Simulation summary

crystal, symmetry, case, functional, result
PdICl, Pca21, -, r²SCAN+rVV10, volume 27.0 Å^3/atom
SrSnN2, R-3m, -, r²SCAN+rVV10, mass density 6.80 g/cm3; ΔE vs. competing phases 8 meV/atom; cohesive energy E_c 4.26 eV atom⁻¹
CuZrNb₂S₆, "P6₃/mcm, No. 193", spin-paired calculation, r²SCAN+rVV10, volume 18.0 Å^3/atom
RuP4, C2/c, -, DFT (PBE), net spin moment 0.00 Bohr magnetons per atom